Calculated properties

When NaCaTiBiO6 (F-43m) is calculated with MACE-MPA-0 (machine-learned potential), the volume is 13.3 Å³ per atom.
When Mg2SSe (P4/mmm) is calculated with r2SCAN, the volume is 19.0 Å³ per atom.
We ran PBEsol on monoclinic Ag2Cu3CoSn2 (Pm) (P = 2 GPa) and found that its volume is 14.8 Å³ per atom.
When tetragonal CaCoPtSi2 (I-4m2) is calculated with r2SCAN, the volume is 16.2 Å³ per atom.
We ran r2SCAN on rhombohedral WAl5 (R32) (-2% (10-10) biaxial strain) and found that its volume is 14.7 Å³ per atom.
We ran PBEsol on Pt3PbSb2 (Cmcm) and found that its volume is 21.0 Å³ per atom.
When monoclinic ordered PbS0.625Se0.375 (C2/m) (C2/m chemical order, 46% hetero-pairs) is calculated with r2SCAN, the volume is 27.7 Å³ per atom.
We ran r2SCAN on tetragonal ordered CdSe0.5Te0.5 (P-4m2) and found that its volume is 32.0 Å³ per atom.
When trigonal CdSnS (P3m1) (+1.2% (0001) biaxial strain) is calculated with r2SCAN, the volume is 24.2 Å³ per atom.
We ran BEEF-vdW on tetragonal LaZr2Ru2 (I4/mmm) and found that its volume is 22.9 Å³ per atom.
We ran HSE06 on monoclinic Cu4LiAl (C2/m) and found that its volume is 12.5 Å³ per atom.
When orthorhombic BaCdH4F8 (F222) is calculated with r2SCAN, the volume is 12.3 Å³ per atom.